Computed values

Crystal; Space group; Case; Method; Result; experiment
rhombohedral Bi2Te3; -; under 4.5 GPa; M06-2X; computed bandgap 2.91 eV; Bi2Te3 (rhombohedral, R-3m) at ambient pressure: band gap 0.14 eV
Ba2AuAs; Fm-3m; -; GGA-PBEsol; computed bandgap 0.47 eV; -
V3IrPt2; C2/m; -; GGA-PBEsol; bulk elastic modulus 282 GPa; -
In3GaAlN5; Cm; under 4 GPa; HSE; computed E_g^dir 1.633 eV; -